r2SCAN with semicore states run on amorphous Ga-Zn-O with Ga:Zn = 2:1, Ga atom (bonded to 4 O at 1.84 to 1.87 Å), pristine, quenched model 5 (remark: such values missed their lab check; a learned potential made the glass) finished: nuclear quadrupole coupling constant C_Q of ⁷¹Ga = 11.9 MHz